Computed values

Compound & Symmetry & Case & Theory & Highest long-lived on-site d-electron moment in the paramagnetic (PM) phase [μ_B] & Maximum short-time (τ = 0) d-shell moment [μ_B] \\
\hline
chromium(II) bromide(001) & P4$_2$/mnm & 9.4 Å thick & PBEsol+DMFT & 4.041 & 4.102 \\